Computed values

formula; symmetry; system; functional; remark; result
Ca2Cu4Ga2La; C2/m; point defect V_Ga^×, 27-atom host supercell, chemical potentials taken from the elemental phases; PBEsol; -; ΔE_f 2.17 eV
Ag3AuSn4; Cmce; -; PBEsol; -; formation energy per atom -0.07 eV per atom
La6P5S; C2/m; point defect Hf_La (site 2 of 2), 1 in every 18 substituted; PBEsol; doubtful; substitution energy 1.27 eV
CsTe2Ti; C2/c; -; SevenNet-0 (machine-learned potential); -; K_0 12 GPa